Computed values

HgBe6Te7 (No. 119) by DFT (PBEsol) => cell volume per atom 23.7 Å^3/atom
CaIrIn2 (No. 63) by vdW-DF (remark: doubtful: it includes the strain energy of another functional's geometry) => heat of formation -0.41 eV atom⁻¹